Compound, Case, Theory, Result
isolated neutral Mo–Au atom pair, lowest electronic state found, scalar-relativistic r2SCAN, HOMO level at 0.8 Å separation -4.34 eV; HOMO level at 0.9 Å separation -4.36 eV; HOMO level at 1 Å separation -4.48 eV; HOMO level at 1.1 Å separation -3.70 eV; HOMO level at 1.2 Å separation -3.94 eV; HOMO level at 1.3 Å separation -4.13 eV
isolated neutral Cd–Cs atom pair, lowest electronic state found, scalar-relativistic r2SCAN, HOMO level at 2.4 Å separation -1.93 eV; HOMO level at 2.6 Å separation -1.81 eV; HOMO level at 2.8 Å separation -1.72 eV; HOMO level at 3 Å separation -2.20 eV; HOMO level at 3.25 Å separation -2.22 eV; HOMO level at 3.5 Å separation -2.25 eV
isolated neutral O–Hf atom pair, lowest electronic state found, scalar-relativistic r2SCAN, HOMO level at 0.2 Å separation -6.07 eV; HOMO level at 0.25 Å separation -5.94 eV; HOMO level at 0.3 Å separation -4.74 eV; HOMO level at 0.35 Å separation -3.26 eV; HOMO level at 0.4 Å separation -3.87 eV; HOMO level at 0.45 Å separation -3.83 eV
an isolated pair of neutral Cu and Y atoms, lowest electronic state found, scalar-relativistic r2SCAN, HOMO level at 1.2 Å separation -3.69 eV; HOMO level at 1.3 Å separation -3.64 eV; HOMO level at 1.4 Å separation -3.54 eV; HOMO level at 1.5 Å separation -3.40 eV; HOMO level at 1.6 Å separation -3.23 eV; HOMO level at 1.8 Å separation -3.43 eV